Computed values

Formula  Space group  Case  Method  γ_surf [J/m2]
NaInO2  R-3m  (10-17) surface  r2SCAN+rVV10  1.08
CaSrGe(001) surface  Pnma  -  r2SCAN  0.69
Ga₂Rh₂Sr(110) surface  Fddd  -  r2SCAN  1.19
Ba2CaO3  P-3m1  (10-12) surface  r2SCAN  0.39